Simulation summary

| Compound | Case | Functional | Remark | log10(rate on oxidised TiN / rate on SiOCH) at 250 °C | log10(rate on oxidised TiN / rate on SiOCH) at 350 °C |
|---|---|---|---|---|---|
| TiN(111), with a full layer of O in the places of the next N, and H on one O in three versus methylated amorphous SiO2 (a model of SiOCH), with 2.8 Si-CH3 and 1.4 OH per nm² | initial uptake of bis(ethylcyclopentadienyl)ruthenium after the inhibitor (dimethylamino)trimethylsilane (100 Pa; a layer with a one-molecule gap in each cell wherever it stays, which leaves SiOCH with none), precursor partial pressure 10 Pa | transition-state theory on rev-vdW-DF2//r²SCAN+rVV10 (no better than guessing on published processes) | this method missed its lab check on sticking probabilities; first steps on ideal surfaces, not a film's selectivity; one patch of a glass that a learned potential made; the slab may have a lower form; this approach missed its lab check on selectivity; uptake on SiOCH may be too high; uptake on oxidised TiN is rough | 2.3 | 1.3 |